Calculated properties

With r²SCAN with HSE06 band edges, we obtain for the a-Al<sub>2</sub>O<sub>3</sub>–Cd<sub>3</sub>Hf interface (remark: a learned potential made the glass; doubtful) a hole barrier of 4.755 eV.
Calculations on the a-Si<sub>2</sub>Tb<sub>2</sub>O<sub>7</sub>/GaN insulator-semiconductor interface with r²SCAN with hybrid band edges (remark: a learned potential made the glass; 4f levels left out) yield a hole barrier of 1.109 eV.
Calculations on the LaS(100)/Bi<sub>2</sub>Se<sub>3</sub>(0001) interface with r²SCAN+rVV10 with HSE06 band edges (remark: this method failed a lab check: a barrier's change between two metals on one substrate) yield a hole barrier of 1.13 eV.
With r²SCAN with HSE06 band edges, we obtain for the a-ZrO<sub>2</sub>–crystalline Ru<sub>3</sub>Ti interface, interfacial oxygen 4.5 nm⁻² (remark: a learned potential made the glass; doubtful) a hole barrier of 3.642 eV.